{"formula": "bare m-HfO₂(-111) surface", "case": "Si atom (in C3H9Si; bonded to 3 C, and to O of the surface) of the adsorbed product of the step SiMe3(NMe2) → SiMe3* + NMe2*, θ = 0.76 nm⁻²", "xc": "r²SCAN ΔSCF on r²SCAN+rVV10 geometries", "remark": "not checked against measurements; the product may have lower forms", "ΔBE(Si 2p3/2) vs. Si bonded to N and 3 C in Me3SiNMe2(g) [eV]": 0.22, "initial-state part of the Si 2p3/2 shift (relative to Si bonded to N and 3 C in gaseous SiMe3(NMe2)) [eV]": 1.15, "final-state (screening) part of the Si 2p3/2 shift (relative to Si bonded to N and 3 C in gaseous SiMe3(NMe2)) [eV]": -0.93}
{"formula": "zinc-blende BP", "sg": "F-43m", "case": "Cu on B's site", "xc": "HSE06", "remark": "this method missed its lab check on levels", "ZPL of the conduction-band-to-defect transition (initial charge state 0) [eV]": 1.21, "E_rel (e⁻ capture at q = 0) [eV]": 0.13, "avg. phonon energy (e⁻ capture at q = 0) [meV]": 80, "lower bound on the Huang–Rhys factor S for electron capture in charge state 0": 1.7, "classical barrier for electron capture by multiphonon emission at a center of charge 0 [eV]": 2.18, "vertical emission energy for radiative electron capture by the 0 state [eV]": 1.08}
{"formula": "dissociative electron attachment to gas-phase AlHFCl yielding AlFCl⁻ + H", "xc": "PBE0-D3(BJ)//ωB97X-D3(BJ)", "remark": "not checked against measurements", "minimum energy thermochemically required for the reaction at 0 K [eV]": 1.31}
{"formula": "one Cl2 molecule on free-standing monolayer h-BN with a ten-atom hole (two fused rings) whose 8 rim atoms each carry one H", "case": "the relaxed defect's two sides differ, and one is called the upper, in its well within the opening", "xc": "r²SCAN+rVV10", "remark": "the molecule can also react with the sheet", "pore dilation (average lateral displacement of the closest sheet atoms away from the guest species) [Å]": 0.10, "maximum atomic displacement in the sheet [Å]": 1.33, "net magnetic moment [Bohr magnetons]": 0.00}
{"formula": "bare (0001)-oriented ruthenium surface", "case": "N atom (in C6H6N; bonded to H and C, and to Ru of the surface) of the adsorbed product of the step aniline → NHPh* + H* (aniline dissociates at a bond to H), θ = 0.99 nm⁻²", "xc": "RPBE ΔSCF on r²SCAN+rVV10 geometries", "remark": "not checked against measurements; the product may have lower forms", "core-level N 1s binding-energy shift (relative to N bonded to 2 H and C in gaseous aniline, after adding the adsorbate-free surface's work function) [eV]": -2.86}
{"formula": "(0001) face of hexagonal-phase La₂O₃ after hydroxylation, with OH at an areal density of 10.0 nm⁻²", "case": "Cl atom (in Cl3Hf; bonded to Hf) of the adsorbed product of the step O-H* + HfCl4 → O-HfCl3* + HCl, θ = 0.83 nm⁻²", "xc": "r²SCAN on r²SCAN+rVV10 geometries", "remark": "one of several forms of this termination; the surface is metastable, as it has a lower form; the product may have lower forms", "atoms-in-molecules (AIM) charge on Cl in the ground state [e]": -0.72}
{"formula": "amorphous SiO2 with 4.1 OH per nm²", "case": "Zr atom (in C4H12N2Zr; bonded to 2 N, and to 2 O of the surface) of the adsorbed product of the step O-H* + O-Zr(NMe2)3* → (O)2Zr(NMe2)2* + HNMe2 (earlier: Zr(NMe2)4 binds at O-H and loses NMe2 as HNMe2), coverage 0.69 per nm²", "xc": "r²SCAN+rVV10", "remark": "one small patch, and a learned potential made the glass; the surface is metastable, as it has a lower form; the product may have lower forms", "minimum Zr–N bond length [Å]": 2.00, "largest bond length d(Zr–N) [Å]": 2.01, "smallest r(Zr–O) to a substrate atom [Å]": 2.03, "d_max(Zr–O) to the surface [Å]": 2.07, "perpendicular height above the outermost heavy atom of the adsorbate-free substrate [Å]": 0.0}
{"formula": "aqueous cleavage of the Si-O bond of Si(OPO(OH)2)(OSiH3)2-OSiH3 (a cluster model of SiO2) by HF2⁻", "case": "extra explicit waters: 3, etchant: 1 M, mechanism: associative", "xc": "ωB97M-V/C-PCM//B3LYP-D4", "remark": "this method missed its lab check", "complexation free energy at 25 °C (reactant complex minus separated reactants) [kJ mol⁻¹]": -17.6, "Gibbs energy of activation for TS1 measured from the separated reactants (Si-F formation and H transfer, 25 °C) [kJ mol⁻¹]": 12.6, "free energy of intermediate 1 (adduct) at 25 °C with respect to the separated reactants [kJ mol⁻¹]": 8.6, "Gibbs free energy of TS2 (2 H transfers) relative to the separated reactants at 25 °C [kJ mol⁻¹]": 10.6, "ΔG(separated reactants → adduct Int2) at 25 °C [kJ mol⁻¹]": 9.6, "Gibbs free energy of TS3 (Si-O bond cleavage) relative to the separated reactants at 25 °C [kJ mol⁻¹]": 10.5}
{"formula": "amorphous ternary oxide containing indium and gallium in a mole ratio of 3 to 1", "case": "O atom (bonded to 3 In; 2.83 Å from the defect) at an O vacancy holding one H (charge +1; as H on metal; the missing O was bonded to 3 In and 1 Ga; nearest metals Ga at 1.7 Å, In at 2.2 Å, In at 2.5 Å, Ga at 3.3 Å and In at 3.4 Å)", "xc": "r²SCAN", "remark": "such values missed their lab check; a learned potential made the glass", "electric quadrupole coupling constant C_Q of the O-17 nucleus [MHz]": 5.88, "electric field gradient asymmetry parameter": 0.35}
{"formula": "[Al(C₂H₃O₃)(H₂O)₄]²⁺ dissolved in water", "case": "octahedral, singlet, ligand bound by 1 alcohol OH and 1 carboxyl O, protonated at coordinated alcohol O; ligand, in any protonation state: glycolate", "xc": "ωB97M-V/SMD//B3LYP-D4 with no outer waters", "HOMO level [eV]": -10.762, "energy of the lowest unoccupied molecular orbital (which may be diffuse) [eV]": 0.295, "gas-to-solution transfer energy (continuum solvent model) [kJ mol⁻¹]": -1078.5, "dipole moment about the center of mass [D]": 22.99}
{"formula": "the aqueous cleavage of the Si-O bond of SiF3-OSiF3 (a cluster model of SiO2) by water", "case": "3 further explicit waters, in pure water, associative path", "xc": "PBE0-D3(BJ)/SMD//B3LYP-D4", "remark": "this method missed its lab check", "Δ‡G at 25 °C (greatest increase from the reactants or any preceding local minimum, counting those off the path) [kJ mol⁻¹]": 24.2, "base-10 logarithm of the per-bond Eyring rate (s⁻¹) in neat water at 25 °C": 8.6}
{"formula": "aqueous-phase [Ca(C₆H₄O₂)(H₂O)₆]", "case": "capped octahedral, singlet, ligand bound by 1 phenolic O; ligand, in any protonation state: catecholate", "xc": "B3LYP-D4/C-PCM with no outer waters", "O–H bond length for the most positively charged H [Å]": 0.970, "zero-point energy correction [kJ mol⁻¹]": 598.9, "coordination number of Ca": 7}